Calculated properties

WZr₂Si₂ (space group P4/mbm) | TM | theoretical electronic band gap: 0.00 eV
CdSnMg₂Se₄ (space group C2/m) | DFT-HSE06 | theoretical electronic band gap: 0.81 eV
ordered In₀.₆Al₀.₄P₀.₂Sb₀.₈ (space group C2), (001) plane strained biaxially by +3% | evGW@r2SCAN | theoretical electronic band gap: 0.83 eV
Ni₈VTa (space group Pmmm) | DFT-PBEsol | theoretical electronic band gap: 0.00 eV
AsSe (space group Cmc2₁), pressurized to 4.5 GPa | r2SCAN+D3(BJ) | theoretical electronic band gap: 0.00 eV; vs measured: AsSe (amorphous) at ambient pressure: optical gap 1.55 eV (298 K, photon energy where absorption coefficient is about 8 cm-1, optical transmission)
ordered InTe₀.₅Se₀.₅ (space group P3m1), ordered P3m1 structure with 17% unlike-atom pairs | r2SCAN+D3(BJ) | theoretical electronic band gap: 0.52 eV
ordered Hg₀.₅Cd₀.₅Se₀.₅Te₀.₅ (space group P-4m2) | DFT-HSE06 | theoretical electronic band gap: 0.53 eV
Hf6CO2 (space group P-31m) | DFT-HSE06 | theoretical electronic band gap: 0.00 eV
NiCuGaAl (space group F-43m) | N12 | theoretical electronic band gap: 0.00 eV
Ga₂Cu₃Ni₃ (space group Pmmm) | PBEsol+DMFT | theoretical electronic band gap: 0.00 eV
ZnB₂O₄ (space group I4/m) | DFT-HSE06 | theoretical electronic band gap: 5.43 eV
Cu₂SrSe₄ (space group I4₁/a) | DFT-PBEsol (remark: doubtful: two programs disagree under PBEsol) | theoretical electronic band gap: 0.00 eV
ordered Sc₀.₂₅Ga₀.₅Al₀.₂₅N (space group Pm) | PBE0 | theoretical electronic band gap: 4.72 eV
Nb2RuCo3 (space group R-3m), +1.5% biaxial strain in the (0001) plane | DFT-r2SCAN | theoretical electronic band gap: 0.00 eV
Ba2CdPb7 (space group P-4m2) | rSCAN | theoretical electronic band gap: 0.00 eV
GaZnRu₂ (space group I4/mmm), using the Fe₂ZnGa cell parameters | HISS | theoretical electronic band gap: 0.00 eV
Sn2GeS6 (space group P-3m1), on the lattice of Sn2GeSe6 | sX-LDA | theoretical electronic band gap: 1.00 eV
C₆H₁₈Cr₂N₁₂ (space group R-3), uniaxial [1-100] strain of -1.6% | r2SCAN0 | theoretical electronic band gap: 6.05 eV
PdNbSi (space group Pnma), uniaxial [100] strain of +1% | DFT-PBEsol | theoretical electronic band gap: 0.00 eV
InAgSe₂ (space group R-3m), uniaxial [11-20] strain of +2% | DFT-r2SCAN | theoretical electronic band gap: 0.00 eV; vs measured: unstrained InAgSe2 (chalcopyrite, I-42d): band gap 1.24 eV (direct)
C4H4AlI3N2 (space group P-1), on the lattice of C4H4GaI3N2 | DFT (LDA) | theoretical electronic band gap: 1.98 eV
BiMgRbCl₆ (space group P312) | r2SCAN0 | theoretical electronic band gap: 5.94 eV
Pb₃Mg₂S₃Se₂ (space group Imm2), (001) plane strained biaxially by -1% | DFT-HSE06 | theoretical electronic band gap: 0.88 eV
NbTa₂SiC₄ (space group P3m1) | DFT-HSE06 | theoretical electronic band gap: 0.00 eV
MnPt4Zn (space group P4/mmm) | SOGGA11 (remark: not the ground state) | theoretical electronic band gap: 0.00 eV
Pt₂NpGe₂ (space group I4/mmm) | rVV10 (remark: not the ground state; doubtful: it relaxed to a cell whose proportions differ from the given one's by over 8%) | theoretical electronic band gap: 0.00 eV
InPt₂Ti₂Sb (space group I-42d) | LAK | theoretical electronic band gap: 1.02 eV
ordered Si₀.₅Ge₀.₅ (space group P-4m2) | AM05 | theoretical electronic band gap: 0.33 eV; vs measured: Si0.5Ge0.5 (alloy, amorphous): optical gap 1.45 eV (film, hydrogenated a-Si,Ge:H, about 50 at.% Ge, glow discharge, Tauc plot)
ZnNiCo₂Lu₄ (space group R-3m), using the Sc₄Co₂NiZn cell parameters | HSE03 | theoretical electronic band gap: 0.00 eV
CV2 (space group Pbcn), at 2.5 GPa | DFT (LDA) | theoretical electronic band gap: 0.00 eV; vs measured: VC0.5 (alloy, orthorhombic, Pbcn) at ambient pressure: band gap 0 eV (a metal, no gap)
WCrZr₂N₄ (space group C2/m) | DFT-r2SCAN | theoretical electronic band gap: 0.00 eV
MnAs2O6 (space group P-31m) | DFT-HSE06 | theoretical electronic band gap: 3.14 eV